First-principles data

compound, symmetry, case, method, remark, result
Cd5 Mg1 S2 Te4, P3m1, "P(Te) defect (site 3 of 4), substitution level 1/12", DD-r2SCANH, "doubtful: the run may have ended in a false, metastable or unconverged electronic or spin state", theoretical widest band gap in the vicinity of the Fermi level 1.165 eV; total spin moment per cell 0.000 Bohr magnetons; highest spin moment of any atom 0.022 Bohr magnetons
layered LiRhO2, -, "V(Rh)^{0} defect, supercell of 28 atoms", Hartree-Fock, "doubtful: the run may have ended in a false, metastable or unconverged electronic or spin state", theoretical widest band gap in the vicinity of the Fermi level 5.021 eV; theoretical ε(lowest unoccupied) − ε(highest occupied) 0.000 eV
Nb1 Ni2 Ti1, Imma, -, PET-OMat-S (machine-learned potential), -, volume 14.1 Å^3/atom
Bi1 Ni12 Sn3, P4/mmm, -, DFT (LDA), -, N(E) within ~0.4 eV of EF 0.616 states/eV per atom
B2 VRu, -, "Pt(V) defect, substitution level 1/16", r2SCAN+rVV10, -, energy of substitution -0.42 eV
Nb5 Ta2(110) surface, I4/mmm, d_slab = 6.9 Å, DFT-r2SCAN, -, N(E) within ~0.2 eV of EF 1.231 states/eV per atom
Ir2 Ti1 V1 Y1, F222, -, DFT-PBEsol, doubtful: it relaxed to a cell whose proportions differ from the given one's by over 8%, volume 18.1 Å^3/atom
Li1 Ni2 P2, I4/mmm, "V(Ni)^{0} defect, supercell of 25 atoms", r2SCAN+rVV10, -, N(E) within ~0.4 eV of EF 0.494 states/eV per atom
A15 V3Ge, Pm-3n, "v(Ge)^{0} defect, supercell of 32 atoms", DFT-r2SCAN, -, N(E) within ~0.4 eV of EF 1.237 states/eV per atom
Ga4 Rh1 Ru2 Sc1, R-3m, "Sn(Ga) defect (next to 6 Ga, 1 Rh, 4 Ru and 3 Sc), substitution level 1/16", DFT-r2SCAN, -, N(E) within ~0.4 eV of EF 0.332 states/eV per atom
ordered NbW0.5Mo0.5(110) surface, F-43m, d_slab = 4.5 Å, DFT-PBEsol, -, surface formation energy 2.81 J/m^2
Au1 In3 Pd5, P6_3/mcm, "V(Au)^{0} defect, 36-atom cell, μi = μi(pure element)", DFT-r2SCAN, -, E_f 0.77 eV